Computed values

compound	symmetry	system	method	remark	energy of formation [eV]
pyrite-type SnN<sub>2</sub>	-	neutral Vac<sub>N</sub> defect, 24-atom cell, Sn-rich	DFT-PBEsol	-	1.41
ordered Sn<sub>0.3125</sub>Ge<sub>0.3125</sub>Si<sub>0.375</sub>	P1	neutral Vac<sub>Sn</sub> defect (site 3 of 5), 32-atom cell, from the pure elements	DFT (r2SCAN)	doubtful	1.71
Y<sub>8</sub>SiSe<sub>3</sub>S<sub>4</sub>	R-3m	neutral Y<sub>i</sub> defect, 32-atom cell, from the pure elements	r²SCAN+D3(BJ)-ATM	-	5.86
HfSnS2Te2	P-3m1	neutral Sn vacancy, 24-atom cell, from the pure elements	HSE06+D3(BJ)	doubtful: it includes the strain energy of another functional's geometry	3.54
CsCaP	P4/nmm	neutral P<sub>i</sub> defect, 48-atom cell, from the pure elements	AM05	doubtful: it includes the strain energy of another functional's geometry	0.66
FeNi<sub>2</sub>	P-62m	neutral H<sub>i</sub> defect, 27-atom cell, Fe-rich	MACE-MPA-0 (machine-learned potential)	-	0.01
Hf2Pt3Ni3	P63/mmc	neutral Pt vacancy, 48-atom cell, from the pure elements	SevenNet-0 (machine-learned potential)	-	1.98
Y<sub>2</sub>AuZn	P4/mmm	neutral Au<sub>Zn</sub> defect, 32-atom cell, from the pure elements	MS-PBEl	doubtful: it includes the strain energy of another functional's geometry	-1.14
SrMgGaGe<sub>2</sub>	I-4m2	neutral Vac<sub>Ge</sub> defect, 25-atom cell, from the pure elements	DFT-PBEsol	-	0.43
In<sub>3</sub>Al<sub>5</sub>N<sub>7</sub>P	P3m1	neutral Vac<sub>Al</sub> defect (site 5 of 5), 48-atom cell, from the pure elements	mBEEF	doubtful: it includes the strain energy of another functional's geometry	0.67
MgY<sub>2</sub>S<sub>3</sub>	P-3m1	neutral Y<sub>i</sub> defect, 24-atom cell, from the pure elements	SevenNet-l3i5 (machine-learned potential)	-	3.88
Ti<sub>3</sub>Ru<sub>2</sub>Sn<sub>3</sub>	P-62m	neutral Sn<sub>Ru</sub> defect, 24-atom cell, from the pure elements	PET-OMat-S (machine-learned potential)	-	1.33
Cd<sub>3</sub>Hg<sub>3</sub>S<sub>4</sub>Te<sub>2</sub>	P3m1	neutral Vac<sub>S</sub> defect (site 1 of 4), 48-atom cell, from the pure elements	DFT (r2SCAN)	-	3.30
tantalum disilicide	P3<sub>2</sub>12	neutral Vac<sub>Si</sub> defect, 27-atom cell, Ta-rich	DFT (r2SCAN)	-	1.44
La<sub>2</sub>NbIr<sub>4</sub>Ge<sub>3</sub>	P-4m2	neutral Vac<sub>La</sub> defect, 30-atom cell, from the pure elements	PET-OMat-S (machine-learned potential)	-	4.04
Sn3GeO8	Cm	neutral O interstitial, 36-atom cell, from the pure elements	DFT (LDA)	doubtful: it includes the strain energy of another functional's geometry	1.10
Al8P5Sb3	Amm2	neutral P vacancy (site 1 of 4), 32-atom cell, from the pure elements	rSCAN	doubtful: it includes the strain energy of another functional's geometry	4.45
Zr<sub>3</sub>Ni<sub>4</sub>Si<sub>2</sub>	P31m	neutral Vac<sub>Zr</sub> defect, 27-atom cell, from the pure elements	DFT-PBEsol	-	3.80
Sc<sub>2</sub>Pt<sub>9</sub>Zn	P4/mmm	neutral Vac<sub>Pt</sub> defect (site 2 of 4), 24-atom cell, from the pure elements	PET-OMat-S (machine-learned potential)	-	1.71
ordered Ga<sub>0.875</sub>Al<sub>0.125</sub>Te<sub>0.125</sub>Se<sub>0.875</sub>	P3m1	neutral Vac<sub>Se</sub> defect (site 6 of 7), 48-atom cell, from the pure elements	r²SCAN+D3(BJ)	-	3.35
Pb2CdSnS4	Pmm2	neutral S vacancy (site 2 of 4), 32-atom cell, from the pure elements	hybrid DFT (HSE06)	doubtful: it includes the strain energy of another functional's geometry	2.33
Pt<sub>6</sub>ZnSb	P4/mmm	neutral Vac<sub>Pt</sub> defect (next to 8 Pt, 2 Sb and 2 Zn), 32-atom cell, from the pure elements	SOGGA	doubtful: it includes the strain energy of another functional's geometry	1.38
Hf<sub>2</sub>Pt<sub>9</sub>Ga	P4/mmm	neutral Vac<sub>Pt</sub> defect (site 3 of 4), 24-atom cell, from the pure elements	r²SCAN+SOC	doubtful: it includes the strain energy of another functional's geometry	2.19
YIr6Ge3Si	P-6m2	neutral Ir interstitial, 33-atom cell, from the pure elements	DFT-PBEsol	-	4.05